Calculations on Zr5CuPb3 [P63/mcm] with EAM (force field) (remark: doubtful: it relaxed to a cell whose proportions differ from the given one's by over 8%) yield a mean atomic volume of 26 Å³ per atom.